Simulation summary

At the LDA level, a two-dimensional (2D) nanosheet of ordered InSe₀.₅S₀.₅ [P6₃mc, no. 186] (3 layers) shows a calculated minimum direct band gap of 0.772 eV.
According to PBE, a (001) slab of Na₃AsS₄ (sodium tetrathioarsenate) [P4̄2₁c, no. 114] (7.2 Å film) has a calculated minimum direct band gap of 2.197 eV.
According to HSE06, chalcopyrite copper aluminium disulphide has a calculated minimum direct band gap of 3.001 eV. Measurements on it find a band gap of 3.5 eV (chalcopyrite).
At the HSE06@PBE level, Cd3SeS2 [Imm2] shows a calculated minimum direct band gap of 1.688 eV.